ZrPbO4 [I41/a]; MACE-MPA-0 (machine-learned potential); formation energy per atom: -2.20 eV per atom
NiPo [No. 194], (101̄0) facet, t_film = 7.2 Å; HSE06 (remark: doubtful); WF: 4.22 eV
Mn3Ni [I4/mmm], (100) surface, 5.2 Å film; PET-OMat-S (machine-learned potential); surface formation energy: 2.48 J/m2
double perovskite HoBa₂SbO₆, substitutional hafnium impurity at the antimony site (HfSb), 1 in every 4 substituted; PBEsol (remark: not the ground state; doubtful); a-axis length: 8.398 Å; avg. dopant–NN distance (6 neighbors): 2.061 Å; lattice volume change on a per-atom basis: 0.178 %
Ag₆MoCrS₈ [No. 38]; OFR2; magnetic moment per atom: 0.12 μ_B/atom
Ba2CdBi2 [Cmc21]; r2SCAN; hole effective mass (harmonic mean over directions): 0.162 m0
CoIr [No. 187], (112̄0) facet, t_film = 4.0 Å; HISS (remark: doubtful); WF: 4.20 eV
AlRu₆Zr₅ [No. 12]; r²SCAN+SOC; N(E) within ~0.4 eV of EF: 0.262 states/eV per atom
Ag₄Sc [No. 87], substitutional lead impurity at the silver site (PbAg), Pb doping level: 4.17%; LDA; N(E) within ~0.4 eV of EF: 0.324 states/eV per atom
SnHgSe [No. 156], (112̄0) facet, t_film = 6.2 Å; LDA; ionisation energy: 5.04 eV
Cu₄ScP₂ [No. 166]; r2SCAN; formation energy per atom: -0.50 eV per atom
Ga5As4Sb [I-4], (100) surface, 9.1 Å film; r²SCAN+D3(BJ)-ATM; calculated smallest direct gap: 1.223 eV
KNiIrCl6 [P312], neutral H interstitial, 27-atom cell, from the pure elements; r2SCAN; defect formation energy: 1.11 eV
AlAgS₂ [No. 156], substitutional bismuth impurity at the sulfur site (BiS) (4-fold site), Bi doping level: 5.56%; r2SCAN (remark: doubtful: the moment doesn't fit the electron count, so bands are partly filled on this k-mesh); total spin magnetic moment of the cell: 0.778 μB; largest atomic spin magnetic moment: 0.171 μB
GaLa₆Sb₂ [No. 189], (101̄0) facet, t_film = 7.4 Å; HISS; WF: 2.64 eV
Cr₃Si [No. 223]; OFR2; N(E) within ~0.4 eV of EF: 0.687 states/eV per atom
Ti₂MgC [No. 160], (112̄0) facet, t_film = 4.6 Å; PBEsol+DMFT; maximum long-time d-shell magnetic moment in the paramagnetic phase: 0.251 μB; largest equal-time local magnetic moment of any d shell: 1.632 μB; effective mass enhancement: 1.177
Cu₂AgPd₃ [No. 164], neutral silver vacancy (VAg), 54-site supercell; PBEsol; N(E) within ~0.4 eV of EF: 0.577 states/eV per atom
Sc3As2S [Immm], (010) surface, 5.3 Å film; PBEsol; calculated bandgap: 0.00 eV
Al₄Fe₃ [No. 139]; PBEsol; N(E) within ~0.2 eV of EF: 0.391 states/eV per atom; spin polarization ratio near the Fermi energy: 29.67 %; largest atomic spin magnetic moment: 1.815 μB
CsK2Br3 [Immm], neutral Cs-on-K antisite, 30-atom cell, from the pure elements; LDA; defect formation energy: -0.05 eV
AlYGeO₅ [No. 55], substitutional indium impurity at the aluminum site (InAl), 1 in every 4 substituted; r2SCAN (remark: doubtful); substitution energy E_sub: 5.14 eV
orthorhombic Sb₂Se₃, atomically thin sheet, N = 2 layers; r²SCAN+rVV10; electron affinity: 4.27 eV [measured: Sb2Se3 (Pnma): electron affinity = 4.15 eV]
Y₄CS₃ [No. 139]; vdW-DF3-opt2 (remark: doubtful: it includes the strain energy of another functional's geometry); formation energy per atom: -1.85 eV per atom